- Ba2CaMgPb2 (P21/c), 2 + 2 superlattice: r2SCAN mean Ca–neighbor distance (4 nearest neighbors) 3.250 Å, mean Mg–neighbor distance (4 nearest neighbors) 3.170 Å